Formula; Case; Method; Remark; Result
amorphous indium-gallium oxide (1:2 In:Ga); Ga atom (bonded to 4 O at 1.81 to 1.93 Å), undefected host, quenched structure no. 8; r²SCAN with semicore states; "such values missed their lab check; a learned potential made the glass"; quadrupole coupling C_Q of ⁷¹Ga -28.6 MHz
clean AlN(101̄0); "surface Al atom (bonded to 3 N, and to O of the adsorbate; level with the adsorbate-free surface's top heavy atom) beside reacted AlMe2(OiPr) (split into C4H10AlO (on Al and N) and CH3 (on Al)), coverage = 0.59/nm2"; HSE06 ΔSCF on r²SCAN+rVV10 geometries; "its lab check passed, but had no case like this; other products may be lower"; core-level Al 2p3/2 binding-energy shift (relative to the substrate's own line) 0.45 eV